DFT results

WPd4 (I4/m, No. 87) was studied in BEEF-vdW, where its heat of formation equals -0.05 eV/atom.

MnCuCo4Sn2 (P4/mmm, No. 123) (superlattice, 2/2 stacking) was studied in vdW-DF2, where its heat of formation equals 0.20 eV/atom.

Within SCAN, La2CoPdGe4Si2 (P4mm, No. 99) (superlattice, 1/1 stacking) (remark: doubtful: it includes the strain energy of another functional's geometry) is found to have a heat of formation of -0.69 eV/atom.

Within r2SCAN, rutile NbO2 (P42/mnm) is found to have a heat of formation of -2.80 eV/atom. Experimentally, NbO2 (P42/mnm) has a formation enthalpy of -797 kJ/mol (rutile type).

TiAlB4 (P6/mmm, No. 191) (superlattice, 2/2 stacking) was studied in HSE06 (remark: doubtful: it includes the strain energy of another functional's geometry), where its heat of formation equals -0.57 eV/atom.

Within r²SCAN+D4, Cs2AuCuTe2 (C2/m, No. 12) is found to have a heat of formation of -0.73 eV/atom.

Within PET-OMAD-S (machine-learned potential), AuIn (P6_3/mmc, No. 194) is found to have a heat of formation of -0.22 eV/atom. As measured, AuIn (phase not stated) has a formation enthalpy of -10.8 kcal/mol (298.15 K).

Within SevenNet-0 (machine-learned potential), V3Cr3Sn2 (R32, No. 155) (superlattice, 1/1 stacking) is found to have a heat of formation of 0.02 eV/atom.

Within PBEsol+D3(BJ), ordered AlSb0.5As0.5 (Cmmm, No. 65) (superlattice, 1/1 stacking) is found to have a heat of formation of -0.09 eV/atom.

RbKNb2O6 (Amm2, No. 38) (superlattice, 1/1 stacking) was studied in LDA (remark: doubtful: it includes the strain energy of another functional's geometry), where its heat of formation equals -2.89 eV/atom.

Pb3SnSe2Te2 (Cm, No. 8) was studied in PBEsol, where its heat of formation equals -0.42 eV/atom.

cubic perovskite strontium metasilicate was studied in SevenNet-l3i5 (machine-learned potential), where its heat of formation equals -2.69 eV/atom. When SrSiO3 (C2/c) is measured, the formation enthalpy is -1633.9 kJ/mol (298 K).